First-principles data

Crystal & Symmetry & Theory & Remark & Calculated band gap [eV] \\
\hline
CsPd$_{2}$S$_{3}$ & R$\bar{3}$m, #166 & DFT-HSE06 & - & 1.80 \\
Mg2CoWO6 (magnesium cobalt tungsten oxide) & R3 & DFT-HSE06 & - & 3.53 \\
Hf$_{2}$Cu$_{2}$Be$_{15}$ & R$\bar{3}$m, #166 & DFT-r2SCAN & - & 0.00 \\
La$_{2}$In$_{3}$SnTe$_{6}$ & C2/m, #12 & r²SCAN+rVV10 & - & 0.00 \\
SrMg$_{2}$ZnGe & I4mm, #107 & DFT-r2SCAN & - & 0.00 \\
Ce$_{4}$N$_{2}$Se$_{3}$ & C2/c, #15 & DFT-HSE06 & - & 1.59 \\
CsRbIn2Br8 & I-4 & DFT-HSE06 & - & 4.11 \\
YRhPdSi$_{2}$ & I$\bar{4}$m2, #119 & DFT-HSE06 & - & 0.00 \\
Ag$_{3}$InF$_{6}$ & P2$_{1}$/c, #14 & DFT-r2SCAN & - & 1.26 \\
Ba2ZnGeO & P21/m & r²SCAN+rVV10 & - & 0.33 \\
CdGe2Br6 & C2/m & DFT-HSE06 & - & 3.23 \\
CaIn$_{2}$Se$_{4}$ & Cccm, #66 & DFT-HSE06 & - & 2.47 \\
Zr$_{2}$NiPdSn$_{2}$ & Pm, #6 & DFT-HSE06 & - & 0.41 \\
CuScSe2 & P3m1 & DFT-HSE06 & - & 1.56 \\
Pr2H4S & R-3m & DFT-HSE06 & 4f levels left out & 2.07 \\
La$_{3}$Ag$_{4}$Al$_{2}$ & C2/m, #12 & DFT-r2SCAN & - & 0.00 \\
V3N2 & R-3c & DFT-HSE06 & - & 0.00 \\
FeGeMoO$_{6}$ & P4$_{2}$nm, #102 & DFT-HSE06 & - & 2.22 \\
RbNaSe$_{3}$ & Cmc2$_{1}$, #36 & r²SCAN+rVV10 & - & 1.16 \\
Rb$_{3}$Pb$_{2}$CoF$_{9}$ & P$\bar{3}$m1, #164 & DFT-HSE06 & - & 4.85 \\
Zr$_{2}$CoIrAs$_{2}$ & Pm, #6 & DFT-HSE06 & - & 1.54 \\
C$_{2}$H$_{2}$Cl$_{2}$N$_{2}$PbS$_{2}$ & P2$_{1}$2$_{1}$2$_{1}$, #19 & DFT-HSE06 & - & 3.70 \\
Ce$_{2}$AlVO$_{6}$ & P2$_{1}$/c, #14 & DFT-HSE06 & - & 2.68 \\
CsTi2Cl7 & P2/c & DFT-HSE06 & - & 2.86 \\